Formula & Symmetry & Theory & Absorption threshold for vertical transitions at α = 1 μm⁻¹ [eV] & Theoretical blueshift of the absorption onset from the bandgap [eV] & Absorption threshold for vertical transitions at α = 10 μm⁻¹ [eV] & Direct optical absorption coefficient α at λ = 589 nm [per μm] & Ideal solar conversion efficiency of a 0.5 micron thick PV cell without phonon-assisted absorption [%] \\
\hline
Sr$_2$RhH$_7$ & #15 & r2SCAN shifted to the HSE06 gap & 3.99 & 0.31 & 4.46 & 0.00 & 0.1 \\